Formula & Space group & Case & Functional & Result \\
\hline
Be4CsP3 & P4/mmm & - & PET-OMat-S (machine-learned potential) & lowest optical phonon at the zone centre (negative if imaginary) 61.47 cm⁻¹ \\
Bi2Te3-type In2Te3 & R-3m & - & r2SCAN+rVV10 & lowest optical phonon at the zone centre (negative if imaginary) -37.83 cm⁻¹ \\
As4Se5 & P21/m & at 1.5 GPa & HSE06+D3(BJ) & lowest optical phonon at the zone centre (negative if imaginary) 27.30 cm⁻¹ \\
Ba2Ga2NbO10Ta & P-1 & under biaxial strain of +1.2% in the (001) plane & DFT-r2SCAN & lowest optical phonon at the zone centre (negative if imaginary) 64.09 cm⁻¹; mean electronic relative permittivity 4.163; long-wavelength refractive index (mean over directions) 2.040 \\
F4SbTl & C2 & under biaxial strain of +1% in the (001) plane & DFT-r2SCAN & lowest optical phonon at the zone centre (negative if imaginary) 42.90 cm⁻¹ \\
MoB & I41/amd & -0.8% biaxial strain in the (100) plane & DFT-r2SCAN & lowest optical phonon at the zone centre (negative if imaginary) 167.0 cm⁻¹ \\
Rb2SrMgBi2 & P-4m2 & - & PBE0 & lowest optical phonon at the zone centre (negative if imaginary) 44.18 cm⁻¹ \\
Sc2S3 & R-3c & - & DFT-PBEsol & lowest optical phonon at the zone centre (negative if imaginary) 106.3 cm⁻¹; mean lattice thermal conductivity at 300 K 5.726 W/(m K); lattice thermal conductivity across the c axis at 300 K 4.971 W/(m K); lattice thermal conductivity along the c axis at 300 K 7.235 W/(m K); mean lattice thermal conductivity at 300 K with a single isotope of each element 5.741 W/(m K) \\
HfK2O6Te & Fm-3m & under uniaxial strain of -1.2% in the [001] direction & DFT-PBEsol & lowest optical phonon at the zone centre (negative if imaginary) 119.7 cm⁻¹; mean electronic relative permittivity 4.220; long-wavelength refractive index (mean over directions) 2.054; birefringence (extraordinary less ordinary index) -0.006 \\
MoPt3 & Pm-3m & lattice parameters set to CrPt3 values & DFT-r2SCAN & lowest optical phonon at the zone centre (negative if imaginary) 123.3 cm⁻¹ \\
Sn3S2Se4 & Cm & +1.5% biaxial strain in the (001) plane & r2SCAN+D3(BJ) & lowest optical phonon at the zone centre (negative if imaginary) 53.66 cm⁻¹ \\
CSi7Sn8 & R3m & - & DFT-r2SCAN & lowest optical phonon at the zone centre (negative if imaginary) 27.92 cm⁻¹ \\
BrCl2Cs2Cu2I & Amm2 & under uniaxial strain of +1.5% in the [001] direction & DFT-PBEsol & lowest optical phonon at the zone centre (negative if imaginary) 36.61 cm⁻¹ \\
CGe3Si4 & P-4m2 & - & DFT-PBEsol & lowest optical phonon at the zone centre (negative if imaginary) 75.81 cm⁻¹; mean lattice thermal conductivity at 300 K 22.00 W/(m K); lattice thermal conductivity across the c axis at 300 K 23.57 W/(m K); lattice thermal conductivity along the c axis at 300 K 18.86 W/(m K); mean lattice thermal conductivity at 300 K with a single isotope of each element 24.07 W/(m K) \\
Pb3S2Sn2Te3 & Cm & - & PET-MAD-S 1.6 (machine-learned potential) & lowest optical phonon at the zone centre (negative if imaginary) 27.64 cm⁻¹ \\
Ca2NiPtGa & Imm2 & at 1.5 GPa & DFT-r2SCAN & lowest optical phonon at the zone centre (negative if imaginary) 102.9 cm⁻¹ \\